Computed values

Compound & Space group & System & Theory & Remark & Cleavage energy [J/m2] \\
\hline
tetragonal LaOBiS2 & P4/nmm & two-dimensional structure, layer number N = 1 & r2SCAN+D3(BJ) & doubtful: it includes the strain energy of another functional's geometry & 0.60 \\
tetragonal CuSnO2 & P4mm & two-dimensional structure, 3 layers thick & DFT (LDA) & - & 0.47 \\
alpha-GeSe & Pnma & two-dimensional structure, layer number N = 1 & rev-vdW-DF2 & - & 0.48 \\
C & Fmmm & sheet, 4 layers & optB88-vdW & - & 0.49 \\
monoclinic VHf2Se6 & C2/m & two-dimensional structure, layer number N = 1 & PBE+D3(BJ) & - & 0.49 \\
SnSSe & P3m1 & sheet, 1 layer & DFT (LDA) & - & 0.19 \\
monoclinic SnTaS3Se & Pm & two-dimensional structure, 2 layers thick & PBE+D3(BJ) & - & 0.42 \\
2H-NbS2 & P63/mmc & sheet, 3 layers & DFT (LDA) & - & 0.27 \\
rhombohedral GaS & R-3m & two-dimensional structure, 2 layers thick & rVV10 & - & 0.32 \\
monoclinic VHfS4 & P2/m & two-dimensional structure, layer number N = 1 & PBE+D3(BJ) & - & 0.51 \\
Bi2SeTe2 & R3m & sheet, 1 layer & PBE+D3(BJ) & - & 0.46 \\
Ni2SbTe2 & P63/mmc & sheet, 1 layer & DFT (LDA) & - & 0.40 \\
trigonal PtSeTe & P3m1 & two-dimensional structure, layer number N = 1 & PBE+D3(BJ) & - & 0.82 \\
rhombohedral Sb2SeTe2 & R3m & two-dimensional structure, layer number N = 1 & MACE-MPA-0+D3(BJ) (machine-learned potential) & - & 0.51 \\
rhombohedral Ti2Te2P & R-3m & two-dimensional structure, layer number N = 1 & optB88-vdW & - & 0.39 \\
SnO & Pmn21 & sheet, 2 layers & PET-OMAD-S+D3(BJ) (machine-learned potential) & - & 0.63 \\
monoclinic ReWS4 & Cm & two-dimensional structure, layer number N = 1 & PBE+D3(BJ) & - & 0.58 \\
orthorhombic GeS & Pnma & sheet, 3 layers & rev-vdW-DF2 & doubtful & 0.51 \\
beta-InSe & - & two-dimensional structure, 3 layers thick & DFT (LDA) & - & 0.15 \\
monoclinic SnHfS4 & P2/m & two-dimensional structure, layer number N = 1 & rev-vdW-DF2 & - & 0.30 \\
ZrSeS2 & Pm & sheet, 2 layers & DFT (LDA) & - & 0.22 \\
trigonal ZrSSe & P3m1 & two-dimensional structure, 5 layers thick & MACE-MPA-0+D3(BJ) (machine-learned potential) & - & 0.45 \\
InS & P63/mmc & sheet, 2 layers & PBE+D3(BJ) & - & 0.30 \\
trigonal HfSSe & P3m1 & two-dimensional structure, 5 layers thick & PET-MAD-S 1.6+D3(BJ) (machine-learned potential) & - & 0.35 \\